Calculated properties

B3 AlP, interstitial Cu (Cu_{i}) | r²SCAN | Bader charge of the Cu atom (defect charge +1): 0.26 e
lead zirconium titanium oxide Pb2ZrTiO6 in R3m, #160, Ti-site Cu (Cu_{Ti}) | r²SCAN (remark: this charge state isn't settled) | Bader charge of the Cu atom (defect charge +1): 1.49 e | Bader charge of the Cu atom (defect charge -1): 1.50 e | Bader charge of the Cu atom (defect charge -2): 1.26 e | Bader charge of the Cu atom (defect charge -3): 0.72 e
Cu2O (111) surface, no adsorbates, top Cu atom (originally bonded to 1 O) carrying 1 HCOO (the surface has 1 H on its O atoms), 1.24 nm² slab cell | r²SCAN+rVV10 | Bader charge of the Cu atom: 0.60 e | total Bader charge of the ligands: -0.68 e | outward displacement of the Cu atom: 0.44 Å | length of the Cu atom's shortest bond to the surface: 1.85 Å | number of the Cu atom's remaining bonds to the surface: 1
zinc blende Ge0.5Si0.5, Si-site Cu (Cu_{Si}) | r²SCAN | Bader charge of the Cu atom (defect charge -1): -0.12 e | Bader charge of the Cu atom (defect charge -2): -0.12 e
Cu(111) with an adatom, added Cu atom (originally bonded to 3 Cu) carrying 1 Cl and 1 NH3, 1.37 nm² cell | r²SCAN+rVV10 (remark: a state may be metastable) | Bader charge of the Cu atom: 0.41 e | total Bader charge of the ligands: -0.47 e | outward displacement of the Cu atom: 0.05 Å | length of the Cu atom's shortest bond to the surface: 2.40 Å | number of the Cu atom's remaining bonds to the surface: 3
zinc blende GaSb in F-43m, #216, Ga-site Cu (Cu_{Ga}) | r²SCAN+rVV10 | Bader charge of the Cu atom (defect charge 0): -0.04 e | Bader charge of the Cu atom (defect charge -1): -0.04 e | Bader charge of the Cu atom (defect charge -2): -0.06 e
Cu adatom on free-standing monolayer InSe | HSE06 (remark: the same atoms are lower as another defect; such sites, shapes and spins missed their lab check) | Bader charge of the Cu atom (charge 0): 0.34 e | net spin moment (charge -1): 0.0 μB | distance from the Cu atom to its nearest neighbour, Se (charge -1): 2.24 Å | Bader charge of the Cu atom (charge -1): 0.26 e
cubic BAs, interstitial Cu (Cu_{i}) | r²SCAN | Bader charge of the Cu atom (defect charge +1): 0.41 e
ζ-Nb2O5, interstitial Cu (Cu_{i}) | r²SCAN | Bader charge of the Cu atom (defect charge +5): 1.57 e | Bader charge of the Cu atom (defect charge +4): 1.51 e | Bader charge of the Cu atom (defect charge +3): 1.47 e | Bader charge of the Cu atom (defect charge +2): 1.24 e | Bader charge of the Cu atom (defect charge +1): 0.87 e
CuAu-ordered GaAlAs2 in P-4m2, Cu on Al's site, an ordered alloy | r²SCAN | Bader charge of the Cu atom (defect charge 0): 0.30 e | Bader charge of the Cu atom (defect charge -2): 0.21 e
(001) facet of CuCl2, top Cu atom (originally bonded to 4 Cl) carrying 2 NH3, 1.67 nm² slab cell | r²SCAN+rVV10 (remark: a lower magnetic state may exist; a state may be metastable) | Bader charge of the Cu atom: 1.05 e | total Bader charge of the ligands: 0.33 e | outward displacement of the Cu atom: 2.41 Å | length of the Cu atom's shortest bond to the surface: 2.29 Å | number of the Cu atom's remaining bonds to the surface: 3